Simulation summary

| compound | space group | functional | screening wavenumber [Å⁻¹] |
|---|---|---|---|
| Zn2GeSe4 | I-42m | a fit to the RPA's screening (on r2SCAN's bands) | 1.20 |
| CsZr₂(AsO₄)₃ | R-3c | a fit to the RPA's screening (on r2SCAN's bands) | 1.28 |
| CdZn₂Te₃ | Imm2 | a fit to the RPA's screening (on r2SCAN's bands) | 1.15 |
| NaInGeSe₄ | I-4 | a fit to the RPA's screening (on r2SCAN's bands) | 1.15 |
| ZnSc2O4 | Fd-3m | a fit to the RPA's screening (on r2SCAN's bands) | 1.43 |
| Nb2Se9 | P-1 | a fit to the RPA's screening (on r2SCAN's bands) | 1.22 |
| MgZn₄O₅ | Cmc2₁ | a fit to the RPA's screening (on r2SCAN's bands) | 1.37 |
| Hg6Si2O7 | C2/m | a fit to the RPA's screening (on r2SCAN's bands) | 1.28 |
| BeAl2O4 | Pnma | a fit to the RPA's screening (on r2SCAN's bands) | 1.50 |
| RbZnCl3 | P21 | a fit to the RPA's screening (on r2SCAN's bands) | 1.22 |
| Mg2CdZn2S5 | I-4m2 | a fit to the RPA's screening (on r2SCAN's bands) | 1.23 |
| Zn₃MoN₄ | Pmn2₁ | a fit to the RPA's screening (on r2SCAN's bands) | 1.39 |